Calculated properties

Formula; Case; Theory; Remark; Result
CH3 on CH3-precovered Rh(111) (precoverage 7.9 nm⁻²); 1.01 nm² cell; optB88-vdW//rev-vdW-DF2; "the same calculation in rev-vdW-DF2 missed its lab check on clean surfaces; the layer rearranges into a higher form than its reference, and a lower one may exist; the search may have missed a lower arrangement of the layer"; "E_ads (negative if bound) -1.30 eV; coverage-induced change in adsorption energy from the clean surface (positive if weaker) 0.69 eV"
aniline adsorbed on Si(111), with one Cl on each top Si atom; coverage 0.87 per nm², intact; r²SCAN+rVV10; not checked against measurements; adsorption energy E_ads (negative = exothermic) -0.40 eV
AlMe3 adsorbed on fluorinated anatase TiO2(001), with 4.7 terminal F per nm²; coverage 0.78 per nm², intact; ωB97M-V//r²SCAN+rVV10; "not checked against measurements; the real surface's reconstruction is left out; counts from the monomer, though the vapour can be largely dimers; at best metastable, as a reacted form is lower in r2SCAN+rVV10"; adsorption energy E_ads (negative = exothermic) -1.41 eV
TiF3 adsorbed on the (110) facet of Al3Ti with Al as the terminating layer; -; RPBE//rev-vdW-DF2; the same calculation in rev-vdW-DF2 missed its lab check; "E_ads (negative if bound) -1.56 eV; E_form (ref. Ti(s), HF(g), H2(g)) -4.93 eV"